HSE06 gives Sr2Co2O5 in Amm2 a calculated E_gap of 1.74 eV.

r²SCAN+U predicts that BaCrO3 in P63/mmc, hexagonal has a V/N of 13.7 Å³/atom.

HSE06 gives KHSO4 in P21 a calculated E_gap of 7.67 eV.

r²SCAN gives ZnBeGe2N4 in I-42m a V/N of 10.2 Å³/atom.

r²SCAN predicts that KAu3Cd2 in P6/mmm, hexagonal has a D_calc of 10.29 g cm⁻³, an atomization energy per atom of 2.47 eV/atom and a N(E_F) of 0.39 per eV per atom.

GGA-PBE gives LaAs (lanthanum monoarsenide) in Cmcm, orthorhombic a net magnetic moment μ of 0.00 μB per atom.

r²SCAN+U gives CoFeGaO4 in Imma, orthorhombic a V/N of 10.5 Å³/atom.

r²SCAN predicts that CaCu2F7 in C2/c has a D_calc of 3.63 g cm⁻³, an E_hull (compound itself excluded from the hull) of 32 meV per atom, an atomization energy per atom of 4.07 eV/atom and a N(E_F) of 0.14 per eV per atom.